YLuO3 (space group P3m1, no. 156) by PBEsol → hole mass (harmonic mean over directions) 0.800 m_e, shear modulus (Hill average) 50.08 GPa, Young's modulus (Hill average) 136.0 GPa, elastic constant C11 272.3 GPa, elastic constant C12 159.7 GPa
AlGaScN3 (space group I4mm, no. 107), ε_biax = -3% in the (001) plane by LDA → hole mass (harmonic mean over directions) 0.248 m_e, energy relative to the unstrained cell 23.26 meV/atom, mean in-plane stress, positive in tension -13.74 GPa
ZnCdS2 (space group Cm, no. 8), +3.6% [100]/[010] shear strain by PBEsol → hole mass (harmonic mean over directions) 0.384 m_e, energy relative to the unstrained cell 1.847 meV/atom, shear stress 0.745 GPa
ZnMgO2 (space group Pm, no. 6) by AM05 (remark: doubtful) → hole mass (harmonic mean over directions) 0.789 m_e
rock-salt BaS (space group Fm-3m), +1.5% biaxial strain in the (001) plane by PBE → hole mass (harmonic mean over directions) 0.602 m_e, energy relative to the unstrained cell 4.211 meV/atom, mean in-plane stress, positive in tension 1.369 GPa
ZrTi3O8 (space group P1), -0.5% biaxial strain in the (001) plane by PBE (remark: doubtful) → hole mass (harmonic mean over directions) 2.857 m_e
TaScO4 (space group Cmc21, no. 36) by PBE (remark: doubtful) → hole mass (harmonic mean over directions) 1.488 m_e
AlInAs2 (space group P3m1, no. 156), +1.2% axial strain in the [0001] direction by optB88-vdW → hole mass (harmonic mean over directions) 0.134 m_e